[DFT-r2SCAN] Zn2Ca2Ba (Cmmm): density = 3.45 g/cm³, energy relative to the most stable decomposition products = 22 meV atom⁻¹, E_coh = 2.01 eV per atom, DOS(E_F) = 0.84 per eV per atom